| Compound | Symmetry | System | Theory | d(Ga–N) of the most stretched bond at tensile strain ε = 0% [Å] | d(Ga–N) of the most stretched bond at tensile strain ε = 1% [Å] | d(Ga–N) of the most stretched bond at tensile strain ε = 2.5% [Å] | d(Ga–N) of the most stretched bond at tensile strain ε = 3.8% [Å] | d(Ga–N) of the most stretched bond at tensile strain ε = 4.4% [Å] | d(Ga–N) of the most stretched bond at tensile strain ε = 5% [Å] |
|---|---|---|---|---|---|---|---|---|---|
| GaAs (gallium arsenide) | F$\bar{4}$3m | ordered N-for-As substitution (1 per 8 As sites), F$\bar{4}$3m Ga$_{8}$As$_{7}$N cell, zero net charge, [111] tensile loading, transverse and shear stresses relaxed | DFT (r2SCAN) | 2.120 | 2.139 | 2.168 | 2.204 | 2.227 | 2.237 |